DFT results

MgCdSeTe [R3m, rhombohedral] by DFT-PBEsol -> elastic Debye temperature 185.0 K
WAu3 [Pmmn], +0.75% uniaxial strain along [010] by DFT (r2SCAN) -> density of states within about 0.2 eV of the Fermi level 1.032 states/eV per atom, energy relative to the unstrained cell 0.310 meV/atom, uniaxial stress, positive in tension 0.781 GPa
C$_{12}$H$_{4}$I$_{4}$O$_{2}$S$_{4}$ [P$\bar{1}$, triclinic] by r2SCAN+D3(BJ) -> lowest optical phonon at the zone centre (negative if imaginary) 35.01 cm⁻¹
C$_{9}$H$_{9}$ClO$_{3}$ [P2$_{1}$, monoclinic], P = 1 GPa by HSE06+D3(BJ) (remark: doubtful) -> electron effective mass 6.17 m_e
Ca$_{4}$Ir$_{2}$RuPtN$_{4}$ [Fmmm, orthorhombic] by PET-OMat-S (machine-learned potential) -> formation energy -0.7 eV/atom
Sc$_{3}$VIr$_{4}$ [R$\bar{3}$m, rhombohedral] by TM -> magnetic moment 0.3 μB/atom
CoNiAl$_{6}$ [P$\bar{6}$m2, hexagonal] by DFT (r2SCAN) -> volume 14 Å³/atom
C$_{10}$ZnMn$_{2}$O$_{10}$ [P$\bar{1}$, triclinic] by rVV10 (remark: doubtful: two programs disagree under rVV10) -> electron effective mass 3.61 m_e